First-principles data

GaTlSSe, two-dimensional crystal by HSEsol (remark: doubtful) => CBM depth below vacuum 4.9 eV
InAlO3, sheet by PBEsol+SOC (remark: doubtful) => CBM depth below vacuum 7.2 eV
bismuth(III) telluride, two-dimensional crystal by r2SCAN => CBM depth below vacuum 4.4 eV
PtSnS2Se2, two-dimensional crystal, +2.4% in-plane biaxial strain by optB88-vdW => CBM depth below vacuum 5.0 eV
GaIn3Se4, two-dimensional crystal, +4% in-plane biaxial strain by PBEsol => CBM depth below vacuum 4.8 eV
MoWS4, two-dimensional crystal, uniaxially strained in-plane by +1.5%, normal to a shortest lattice vector, remaining dimensions unchanged by r2SCAN => CBM depth below vacuum 4.4 eV
RuNiCl6, sheet, +0.5% biaxial strain in its plane by RPBE => CBM depth below vacuum 5.8 eV
germanium monoselenide, two-dimensional crystal by PBEsol => CBM depth below vacuum 3.4 eV